crystal  space group  case  method  result
C2H6Cd  P2_1/c, no. 14  +4.5% shear strain between [010] and [100]  rVV10  me* 0.89 m_e
C4H5N3Se  P-1, no. 2  at 3 GPa  HSE06+D3  computed Eg^dir 4.387 eV